Calculated properties

[r2SCAN] Sb3Sn (space group R-3m, #166), -1% uniaxial strain along [11-20]: lattice constant a = 8.611 Å, lattice constant c = 11.51 Å, density = 6.564 g/cm³, mean distance to the nearest neighbour = 2.895 Å, shortest distance from Sn to its first shell of neighbours = 2.971 Å, longest distance from Sn to its first shell of neighbours = 3.325 Å
[PBEsol] FeInLa3 (space group Pm-3m, #221): lattice constant a = 5.181 Å, density = 7.015 g/cm³, mean distance to the nearest neighbour = 2.805 Å